fluorinated monoclinic HfO2(-111), with 18.3 F per nm², one impact of a neutral 25 eV Kr atom, incident along the normal, on a line that passes 1.14 Å from F 1.0 Å above the top and 1.30 Å from Hf 0.5 Å below the top, slab at 0 K, at the moment of the greatest force on the projectile | r2SCAN molecular dynamics (remark: one trajectory, not a mean) | force experienced by the projectile: 20.1 eV/Å | rNN(projectile–Hf): 2.05 Å | signed depth of the projectile from the uppermost host atom (positive downward): -0.80 Å